First-principles data

We ran RPBE ΔSCF on r2SCAN+rVV10 geometries on a W atom (bonded to 6 C, and to W of the surface) of intact adsorbed W(CO)6 on adsorbate-free W (110) facet (areal coverage of 0.88 per square nanometer) (remark: its lab check passed, but had no case like this; partly dissociated, with a bond stretched by over 18%; at best metastable, as a reacted form is lower; less sure for a transition metal in a compound) and found that its W 4f7/2 BE (vs. E_F, one-point calibration to experiment) is 31.47 eV and its ΔBE(W 4f7/2) vs. the substrate peak is 0.08 eV.